DFT results

Q: What does SevenNet-l3i5 (machine-learned potential) give for Hf2PdCu2 [P4/mbm] (remark: doubtful: it relaxed to a cell whose proportions differ from the given one's by over 8%)?
A: The E_f is -0.35 eV/atom.

Task: estimate the HSE06 hybrid DFT result for Al3Co3Ru3ZrHf2 [Imm2, no. 44].
Answer: E_f -0.72 eV/atom

Q: What does DFT-LDA give for IrB [Cmcm] (remark: doubtful: it includes the strain energy of another functional's geometry)?
A: The E_f is -0.18 eV/atom.

Q: What does HSE06 hybrid DFT give for CaAsP2 [P-1, no. 2]?
A: The E_f is -0.63 eV/atom.

Task: estimate the PET-OMat-S (machine-learned potential) result for RuFeK2S6 [R3m, no. 160].
Answer: E_f -0.50 eV/atom

Task: estimate the HSE06+D3(BJ) result for RhSb3Se6S2 [C2/m] (remark: doubtful: it includes the strain energy of another functional's geometry).
Answer: E_f -0.29 eV/atom

Q: What does vdW-DF2 give for ZnHgSSe [Pm, no. 6] (remark: doubtful: it includes the strain energy of another functional's geometry)?
A: The E_f is -0.34 eV/atom.

Q: What does r2SCAN meta-GGA give for RbK5Br6 [Cm, no. 8]?
A: The E_f is -2.05 eV/atom.

Task: estimate the r2SCAN meta-GGA result for NbFrF6 [R-3, no. 148].
Answer: E_f -3.42 eV/atom

Q: What does DFT-LDA give for RbCsGeCl3Br [Amm2, no. 38] (remark: doubtful: it includes the strain energy of another functional's geometry)?
A: The E_f is -1.79 eV/atom.

Q: What does MS2 give for Ga3Al5PAs7 [Pm] (remark: doubtful: it includes the strain energy of another functional's geometry)?
A: The E_f is -0.52 eV/atom.

Task: estimate the HSE06 hybrid DFT result for Cu4Al [P-3m1] (remark: doubtful: it includes the strain energy of another functional's geometry).
Answer: E_f -0.03 eV/atom

Task: estimate the BEEF-vdW result for CaZnGe [P-62m] (remark: doubtful: it includes the strain energy of another functional's geometry).
Answer: E_f -0.47 eV/atom

Q: What does HSE06 hybrid DFT give for Mo2RhNi [I4/mmm] (remark: doubtful: it includes the strain energy of another functional's geometry)?
A: The E_f is -0.01 eV/atom.

Task: estimate the r2SCAN meta-GGA result for TaTi3Ru2Rh2Co4Al4 [Fmm2] (remark: doubtful: it includes the strain energy of another functional's geometry).
Answer: E_f -0.72 eV/atom

Task: estimate the PET-OMAD-S (machine-learned potential) result for CuAg7 [P4/mmm, no. 123].
Answer: E_f 0.03 eV/atom

Q: What does SCAN+rVV10 give for Li4H16AsP3C4O12 [P1, no. 1] (remark: doubtful: it includes the strain energy of another functional's geometry)?
A: The E_f is -1.31 eV/atom.

Q: What does r2SCAN+rVV10 give for LaYAgAl [F-43m] (remark: doubtful: it includes the strain energy of another functional's geometry)?
A: The E_f is -0.34 eV/atom.

Task: estimate the r2SCAN meta-GGA result for Hf3N [R-3c, no. 167].
Answer: E_f -1.03 eV/atom

Q: What does MACE-MPA-0 (machine-learned potential) give for CuCo5Pt2 [Cmmm, no. 65]?
A: The E_f is -0.03 eV/atom.

Q: What does vdW-DF3-opt2 give for a free-standing 2D crystal of ordered HfS1.5Se0.5 [P-3m1, no. 164] (1 monolayer) (remark: doubtful: it includes the strain energy of another functional's geometry)?
A: The E_f is -1.57 eV/atom.

Task: estimate the PET-OMat-S+D3(BJ) (machine-learned potential) result for a sheet of Ga4TeSeS2 [Pm] (1 layer).
Answer: E_f -0.50 eV/atom

Task: estimate the r2SCAN+D3(BJ) result for Sn2HfS4Se2 [C2/m, no. 12].
Answer: E_f -0.89 eV/atom

Task: estimate the r2SCAN meta-GGA result for Zr4N3 [I4/mmm, no. 139].
Answer: E_f -1.69 eV/atom

Q: What does MS0 give for a sheet of VSnS2Se2 [P2/m] (1 layer) (remark: doubtful: it includes the strain energy of another functional's geometry)?
A: The E_f is -0.53 eV/atom.

Task: estimate the optB88-vdW result for ZnRh2Nb [I4/mmm, no. 139] (remark: doubtful: it includes the strain energy of another functional's geometry).
Answer: E_f -0.53 eV/atom

Q: What does BLYP give for Zr2Sr3BaS4Te4 [Amm2, no. 38] (remark: doubtful: it includes the strain energy of another functional's geometry)?
A: The E_f is -1.84 eV/atom.

Q: What does BEEF-vdW give for FeAl6Si2 [P-62m] (remark: doubtful: it includes the strain energy of another functional's geometry)?
A: The E_f is -0.08 eV/atom.

Task: estimate the HSE06 hybrid DFT result for ordered Sn1.5Ge1.5Cl8 [P1, no. 1] (remark: doubtful: it includes the strain energy of another functional's geometry).
Answer: E_f -0.85 eV/atom

Task: estimate the PET-MAD-S 1.6 (machine-learned potential) result for VNbTi4Si4 [P4/m, no. 83].
Answer: E_f -0.78 eV/atom

Task: estimate the DFT (PBEsol) result for LiLa2ReO6 [P21/c].
Answer: E_f -2.67 eV/atom

Q: What does PET-MAD-S 1.6 (machine-learned potential) give for Ca2BeN2 [I4/mmm]?
A: The E_f is -1.18 eV/atom.